Computed values

Pt2In3(10-10) (No. 164) was studied in r2SCAN+rVV10, where its surface energy equals 1.28 J/m2.
Bi2GeO5 (No. 36) was studied in r2SCAN, where its depth of the self-trapped hole's level equals 1.16 eV, its hole self-trapping energy equals 0.38 eV and its depth of the level of a hole self-trapped on O equals 0.00 eV.
Pb7ZnZr8O24 (P1) was studied in B3LYP, where its volume equals 15.0 Å³/atom.
Within r2SCAN, monoclinic TiO is found to have an elongation of the equilibrium shape of 1.03, a flatness of the equilibrium shape of 1.01, a share of the equilibrium shape on its main form of face of 26.3 %, a mean surface energy of the equilibrium shape of 1.46 J/m² and a formation energy of a 5 nm particle of -2.613 eV per atom.
chalcopyrite CuBSe2 (I-42d) was studied in HSE06+D3, where its computed least direct gap equals 2.27 eV, its density equals 5.91 g/cm³ and its energy above competing phases equals -37 meV/atom.
Within r2SCAN, SrLaAgS3 (C2/m) is found to have a computed least direct gap of 1.38 eV.
Within r2SCAN, Ac5GaTe4 (No. 87) is found to have a bulk modulus of 49 GPa.
Ba3Bi2O8 (R-3m) was studied in a search for surface states (r2SCAN) (remark: may differ on a face or cut of like energy; the crystal distorts in a learned potential), where its computed reach of empty surface states into the gap equals 0.00 eV, its computed reach of filled surface states into the gap equals 0.43 eV and its computed part of the gap that surface states fill equals 0.43 eV.